[MACE-MPA-0 (machine-learned potential)] TiNi2Al [P63/mmc], neutral Ti-on-Ni antisite, 32-atom cell, from the pure elements: defect formation energy = 1.91 eV
[HSE06] Mg6CrMnO8 [P4/mmm]: mean density of states in a window of roughly ±0.4 eV centred on E_F = 0.009 states/eV per atom, maximum local spin moment = 4.379 μ_B
[r²SCAN] Ba₂In₂O₅ [Ima2, No. 46], Pb atom occupying an In lattice site (6-fold site), on 1 of 8 sublattice sites: substitution energy E_sub = 2.38 eV
[HSE06] VMoAs4 [Cm], (010) surface, 9.8 Å film: mean density of states in a window of roughly ±0.2 eV centred on E_F = 0.239 states/eV per atom
[MACE-MPA-0 (machine-learned potential)] BaNi₂Si(100) slab [Pmmn, No. 59], 8.0 Å thick layer: surface energy per unit area = 0.97 J m⁻²
[OFR2] Ag₂Al [P6̄2m, No. 189], neutral Ag antisite on the Al site (site 2 of 2), 27-atom host supercell (remark: doubtful): mean density of states in a window of roughly ±0.4 eV centred on E_F = 0.203 states/eV per atom
[r²SCAN] Y₂NiGe(010) slab [P2₁/m, No. 11], 6.1 Å thick layer: electron work function = 3.30 eV
[r²SCAN] YFe₂GeP [I4mm, No. 107], S atom occupying a P lattice site, on 1 of 5 sublattice sites: substitution energy E_sub = 0.44 eV
[BEEF-vdW] RuIr₂Co₂(0001) slab [R3̄m, No. 166], 10.5 Å thick layer: mean density of states in a window of roughly ±0.2 eV centred on E_F = 1.535 states/eV per atom, spin polarization near the Fermi level = -16.61 %, maximum local spin moment = 1.657 μ_B
[r²SCAN] TiAl7 [C2/m], neutral Al vacancy (site 4 of 4), 32-atom cell, Al-rich: defect formation energy = 1.68 eV
[MACE-MPA-0 (machine-learned potential)] MgLa2Y [C2/m]: lowest Γ-point phonon frequency excluding acoustic modes (imaginary reported as negative) = 58.17 cm-1
[rigid-ion Morse (force field)] MgZn₅Ge₃O₁₂ [P1, No. 1]: V/N = 13.3 Å³ per atom